Simulation summary

* La2Ge2Se (#166): LDA N(E) within ~0.2 eV of EF 0.359 states/eV per atom
* magnesium silver oxide (MgAgO2) (#65): SG4 N(E) within ~0.2 eV of EF 0.252 states/eV per atom